Simulation summary

According to HSE, Sc2CS [P63/mmc] has a calculated minimum direct energy gap of 1.30 eV. According to HSE, (PI3)(P3I5)(NH3)2 [P1] has a calculated minimum direct energy gap of 2.05 eV. According to HSE, Ba2La2Cu2ZnSiO10 [Fmm2] has a calculated minimum direct energy gap of 3.41 eV. At the r²SCAN+U level, NaCo2MnO6 [Cm] shows a calculated minimum direct energy gap of 1.93 eV.